DFT results

At the PBE0-D3(BJ)//ωB97X-D3(BJ) level, the gas-phase dissociative electron attachment e⁻ + NiCl2(NCMe) → NiCl(NCMe)⁻ + Cl (NCMe: acetonitrile) (remark: not checked against measurements) shows a reaction threshold energy from thermochemistry at 0 K of 2.21 eV.
At the r2SCAN+rVV10//rev-vdW-DF2 level, the reaction MoO2Br2* + Si* → MoO2Br* + SiBr* on Si-terminated tetragonal MoSi2(112) precovered with 12.1 O per nm² (slab area 1.24 × 10⁻¹⁴ cm² per cell) (remark: the same calculation in rev-vdW-DF2 missed its lab check on clean surfaces' barriers; the surface itself rearranges; the layer rearranges into a higher form than its reference, and a lower one may exist; it may split as it lands; the layer has a lower arrangement that the search missed; the barrier may be too high, as the path starts above the reactants' lowest state; the saddle has no imaginary mode on a rigid slab; may include a further rebuilding of the surface) shows an activation energy relative to the separately adsorbed reactants of 3.01 eV.
According to a collision-limit estimate on ωB97M-V//PBE0-D3(BJ), the gas-phase reaction VCl3(NH2) → VCl3 + NH2 (remark: not checked against measurements; unsure, as CCSD(T) disagrees) has a log10 of an upper bound on the high-pressure rate constant in s⁻¹ at 200 °C of -11.6, a log10 of an upper bound on the high-pressure rate constant in s⁻¹ at 300 °C of -6.5 and a log10 of an upper bound on the high-pressure rate constant in s⁻¹ at 400 °C of -2.9.
According to PBE0-D3(BJ)/SMD//B3LYP-D4 with no outer waters, the aqueous half-reaction [TiO(H2O)5]²⁺ + H⁺ + e⁻ ⇌ [Ti(OH)(H2O)5]²⁺ (remark: the same calculation in ωB97M-V/SMD missed its lab check; the method's mean absolute error on like measurements is 0.38 V) has a standard redox potential (vs. SHE) of 0.28 V.